Calculations on a C atom (bonded to 3 H and C; one of 2 alike) of gaseous hexane (isolated molecule) with r2SCAN on r2SCAN+rVV10 geometries yield a Bader atomic charge q(C) in the electronic ground state of -0.03 e and a net Bader charge of the core-ionized carbon atom, core-hole charge included of -1.10 e. Calculations on the surface reaction SiH₄(ads) + Cl(ads) → SiH₃(ads) + HCl(ads) on Si-terminated TiSi(210) (lattice parameters b < c < a) with RPBE//rev-vdW-DF2 (remark: not checked against measurements) yield a reaction energy relative to isolated adsorbed species, without coadsorbate interactions of 1.15 eV. With r2SCAN+rVV10, we obtain for one tin atom on an unsupported 1H-MoTe₂ monolayer with a pair of tellurium vacancies stacked directly above one another in the two faces (where it lands, in a periodic sheet of 61 atoms) a HOMO energy referenced to vacuum at the atom-bearing face of -4.77 eV and a lowest unoccupied molecular orbital (LUMO) energy with respect to the vacuum on the atom's side of the sheet of -4.33 eV. Calculations on m-HfO₂ (P21/c) (clamped to the polar phase's (111) plane at +2% biaxial strain, in its own lowest orientation) with LDA (remark: not checked against measurements) yield a min(apc, bpc, cpc) of 4.884 angstrom, a length of the middle pseudocubic axis of 5.043 angstrom and a longest edge of the pseudocubic cell of 5.263 angstrom.